DFT results

| Formula | Symmetry | System | Theory | Remark | Result | experiment |
|---|---|---|---|---|---|---|
| ordered Hf0.5Ti0.5VO4 | Pm, No. 6 | - | DFT (r2SCAN) | doubtful: it includes the strain energy of another functional's geometry | E_f -2.99 eV atom⁻¹ | - |
| Ge1 Pb1 | F-43m, No. 216 | - | DFT (LDA) | - | electronic density of states near the Fermi level (within about 0.2 eV) 0.155 states/eV per atom; mean Fermi velocity ⟨vF⟩ 8.432 10⁵ m/s | - |
| MgS2 | R-3m | +4.5% shear strain between [0001] and [1-100] | DFT-PBEsol | doubtful | mean electronic dielectric constant ε∞ 6.290; polarization-averaged long-wavelength refractive index 2.508 | - |
| Sr7CaZr8O24 | Pm-3m | on the lattice of Sr7CaTi8O24 | DFT-PBE | - | average nearest-neighbor distance 2.128 Å; mean Zr-site bond distance (CN = 6) 1.967 Å | - |
| Ca1 Na1 Sb1 | P4/nmm, No. 129 | - | DFT-PBEsol | - | density ρ 3.016 g/cm3; average nearest-neighbor distance 3.089 Å; cell parameter a 5.119 Å; length of lattice vector c 7.766 Å; mean Ca-site bond distance (CN = 4) 3.108 Å | - |
| Mn1 Pt3 | Pm-3m, No. 221 | cell parameters taken from MnNi3 | vdW-DF-cx | - | electronic density of states near the Fermi level (within about 0.2 eV) 0.799 states/eV per atom; mean Fermi velocity ⟨vF⟩ 4.294 10⁵ m/s; spin polarization P close to the Fermi level 44.82 %; largest local spin magnetic moment μ_spin 2.981 μB | unstrained Mn1 Pt3 (Cu3Au type, Pm-3m): ordered moment 3.64 μB (for Mn) |
| HfTiSi2 | Pmc21 | -3% uniaxial strain along [010] | DFT-PBEsol | - | cell parameter a 3.716 Å; b 4.952 Å; length of lattice vector c 6.752 Å; density ρ 7.551 g/cm3; average nearest-neighbor distance 2.497 Å; d_min(Ti–first shell) 2.592 Å | - |
| Al2 As2 In2 N1 Sb1 | Pmm2, No. 25 | - | DFT-PBE | - | electronic density of states near the Fermi level (within about 0.2 eV) 0.084 states/eV per atom | - |
| Ta1 Ti2 W3 | P3m1, No. 156 | - | rVV10 | - | electronic density of states near the Fermi level (within about 0.2 eV) 1.109 states/eV per atom | - |
| In | I-43d, No. 220 | -3% (001) biaxial strain, out-of-plane dimension fixed | DFT (r2SCAN) | doubtful: the k-mesh, or the interpolation on it, may be too coarse | electronic density of states near the Fermi level (within about 0.2 eV) 0.435 states/eV per atom | - |
| cubic CsGeI3 | Pm-3m | - | r2SCAN+D3(BJ) | - | E_f -1.14 eV atom⁻¹ | - |
| Ga1 Te1 | - | 2D slab | DFT-PBEsol | - | cell parameter a 4.106 Å; b 23.36 Å; average nearest-neighbor distance 2.538 Å; out-of-plane distance between the outermost atoms 5.425 Å; d_min(Ga–first shell) 2.421 Å; longest center-to-vertex distance in the Ga coordination polyhedron 2.679 Å | - |
| KLiH2S2 | P-4m2 | at 4 GPa | DFT-PBEsol | - | cell parameter a 5.224 Å; length of lattice vector c 3.490 Å; density ρ 1.956 g/cm3; average nearest-neighbor distance 1.834 Å; d_min(K–first shell) 2.787 Å; longest center-to-vertex distance in the K coordination polyhedron 2.859 Å | - |
| O6 Ti1 V3 | R3, No. 146 | ε_biax = +1% in the (0001) plane | DFT-PBEsol | - | cell parameter a 4.937 Å; length of lattice vector c 13.89 Å; density ρ 5.040 g/cm3; average nearest-neighbor distance 1.956 Å; d_min(Ti–first shell) 1.943 Å; longest center-to-vertex distance in the Ti coordination polyhedron 2.061 Å | - |
| YAl2GaO6 | R3 | - | DFT-PBEsol | - | volume per atom 10.0 Å³ per atom | - |
| Ge1 Ni1 Pt3 Si3 | Pm, No. 6 | - | DFT (r2SCAN) | - | density ρ 11.33 g/cm3; average nearest-neighbor distance 2.377 Å; cell parameter a 5.526 Å; b 3.566 Å; length of lattice vector c 5.957 Å; cell angle beta (conventional cell) 90.05 degrees | - |